[r2SCAN shifted to the HSE06 gap] NaGeOsO5 (space group C2/c): refractive index at 589 nm (perpendicular to the bc plane) = 2.24, refractive index at 589 nm (along b) = 2.27, refractive index at 589 nm (along c) = 3.83
[r2SCAN shifted to the HSE06 gap] ZnEr2BaO5 (space group Pnma): refractive index at 589 nm (along a) = 2.02, refractive index at 589 nm (along b) = 2.01, refractive index at 589 nm (along c) = 2.01
[r2SCAN+U shifted to the HSE06 gap] Cr3TiP6O24 (space group P1): refractive index at 589 nm (at 8° from a) = 1.40, refractive index at 589 nm (at 25° from b) = 1.56, refractive index at 589 nm (nearly perpendicular to the ab plane) = 1.74
[r2SCAN+rVV10 shifted to the HSE06 gap] RbB5O6(OH)4·2H2O (space group Aea2): refractive index at 589 nm (along a) = 1.50, refractive index at 589 nm (along b) = 1.46, refractive index at 589 nm (along c) = 1.45
[r2SCAN+rVV10 shifted to the HSE06 gap] Au2SrS2 (space group I41/amd): refractive index at 589 nm (across c) = 2.81, refractive index at 589 nm (along c) = 2.82
[r2SCAN shifted to the HSE06 gap+SOC] C2H5ClN6PbS (space group P21/c): refractive index at 589 nm (along c) = 2.00, refractive index at 589 nm (perpendicular to the bc plane) = 2.07, refractive index at 589 nm (along b) = 2.09
[r2SCAN+rVV10 shifted to the HSE06 gap] RbCsHBr3 (space group Cmcm): refractive index at 589 nm (along a) = 1.60, refractive index at 589 nm (along b) = 1.59, refractive index at 589 nm (along c) = 1.75
[r2SCAN+rVV10 shifted to the HSE06 gap] C14H14BrF3O2 (space group P-1): refractive index at 589 nm (at 41° from b) = 1.59, refractive index at 589 nm (at 37° from a) = 1.73, refractive index at 589 nm (at 28° from c) = 1.81
[r2SCAN shifted to the HSE06 gap] YCa2SbO6 (space group R3): refractive index at 589 nm (across c) = 1.89, refractive index at 589 nm (along c) = 1.87
[r2SCAN+U+rVV10 shifted to the HSE06 gap] Tl2WOCl5 (space group I4mm): refractive index at 589 nm (across c) = 2.25, refractive index at 589 nm (along c) = 2.31
[r2SCAN shifted to the HSE06 gap+SOC] In2Pb3Cl8 (space group C2/m): refractive index at 589 nm (along b) = 2.20, refractive index at 589 nm (at 12° from c) = 2.20, refractive index at 589 nm (at 12° from a) = 2.25
[r2SCAN shifted to the HSE06 gap] PuSr2Cs2O6 (space group C2/m): refractive index at 589 nm (at 10° from c) = 1.83, refractive index at 589 nm (at 28° from a) = 1.89, refractive index at 589 nm (at 27° from b) = 1.91
[r2SCAN shifted to the HSE06 gap] Cs2(PF6)F2 (space group C2/m): refractive index at 589 nm (along b) = 1.35, refractive index at 589 nm (at 20° from a) = 1.35, refractive index at 589 nm (at 43° from c) = 1.49
[r2SCAN+U shifted to the HSE06 gap] babingtonite (Ca2Fe2Si5O15H): refractive index at 589 nm (at 43° from a) = 1.74, refractive index at 589 nm (at 12° from c) = 1.76, refractive index at 589 nm (at 47° from a) = 1.78
[r2SCAN shifted to the HSE06 gap] OsBa2OF6 (space group Cc): refractive index at 589 nm (perpendicular to the bc plane) = 1.64, refractive index at 589 nm (along b) = 1.65, refractive index at 589 nm (along c) = 4.43
[r2SCAN+rVV10 shifted to the HSE06 gap] Cs2MgBe2Se4 (space group C2/m): refractive index at 589 nm (nearly perpendicular to the ab plane) = 2.27, refractive index at 589 nm (along b) = 2.29, refractive index at 589 nm (at 7° from a) = 2.30
[r2SCAN+U shifted to the HSE06 gap] RhCo2Sr3O9 (space group C2): refractive index at 589 nm (along b) = 2.64, refractive index at 589 nm (at 41° from a) = 2.95, refractive index at 589 nm (at 40° from c) = 3.29
[r2SCAN+rVV10 shifted to the HSE06 gap] tin monosulfide (space group P-1): refractive index at 589 nm (at 36° from b) = 4.35, refractive index at 589 nm (at 48° from c) = 4.64, refractive index at 589 nm (at 31° from a) = 5.02
[r2SCAN shifted to the HSE06 gap] PbYAgF6 (space group P-31c): refractive index at 589 nm (across c) = 1.60, refractive index at 589 nm (along c) = 1.59
[r2SCAN+rVV10 shifted to the HSE06 gap] C16H36Ag2N8O8 (space group P-1): refractive index at 589 nm (at 23° from c) = 1.62, refractive index at 589 nm (at 12° from b) = 1.66, refractive index at 589 nm (at 19° from a) = 1.69
[r2SCAN+rVV10 shifted to the HSE06 gap] BaCeAuSe2S (space group Cmcm): refractive index at 589 nm (along a) = 2.63, refractive index at 589 nm (along b) = 2.56, refractive index at 589 nm (along c) = 2.61
[r2SCAN+rVV10 shifted to the HSE06 gap] Sr2SiS4 (space group Ama2): refractive index at 589 nm (along a) = 2.19, refractive index at 589 nm (along b) = 2.17, refractive index at 589 nm (along c) = 2.21
[r2SCAN shifted to the HSE06 gap] MgScRhO4 (space group Imma): refractive index at 589 nm (along a) = 2.14, refractive index at 589 nm (along b) = 2.23, refractive index at 589 nm (along c) = 2.14
[r2SCAN shifted to the HSE06 gap] barium phosphate (space group P21/c): refractive index at 589 nm (at 46° from a) = 1.58, refractive index at 589 nm (at 14° from c) = 1.60, refractive index at 589 nm (along b) = 1.61; vs experiment: Ba3(PO4)2 (R-3m): refractive index = 1.514 (at 589 nm, least principal value)
[r2SCAN+rVV10 shifted to the HSE06 gap] MgRbBrCl2 (space group P4/mmm): refractive index at 589 nm (across c) = 1.74, refractive index at 589 nm (along c) = 1.76
[r2SCAN+rVV10 shifted to the HSE06 gap] Tl2HgCl2 (space group Cmcm): refractive index at 589 nm (along a) = 2.82, refractive index at 589 nm (along b) = 2.69, refractive index at 589 nm (along c) = 2.90
[r2SCAN+rVV10 shifted to the HSE06 gap] ThSrLi2Se4 (space group P2/m): refractive index at 589 nm (at 54° from a) = 2.52, refractive index at 589 nm (along b) = 2.61, refractive index at 589 nm (at 33° from c) = 2.64
[r2SCAN+rVV10 shifted to the HSE06 gap] NpBa2S6 (space group P42/nmc): refractive index at 589 nm (across c) = 2.82, refractive index at 589 nm (along c) = 2.58
[r2SCAN shifted to the HSE06 gap+SOC] SbTeAt (space group P3m1): refractive index at 589 nm (across c) = 4.04, refractive index at 589 nm (along c) = 4.80
[r2SCAN+rVV10 shifted to the HSE06 gap] CsPH2 (space group Imm2): refractive index at 589 nm (along a) = 1.77, refractive index at 589 nm (along b) = 1.90, refractive index at 589 nm (along c) = 1.81
[r2SCAN shifted to the HSE06 gap+SOC] CuBiGe2O6 (space group C2/c): refractive index at 589 nm (at 31° from a) = 2.08, refractive index at 589 nm (along b) = 2.21, refractive index at 589 nm (at 10° from c) = 2.28
[r2SCAN shifted to the HSE06 gap] ErYO2Te (space group P21/m): refractive index at 589 nm (perpendicular to the bc plane) = 2.41, refractive index at 589 nm (along b) = 2.47, refractive index at 589 nm (along c) = 2.59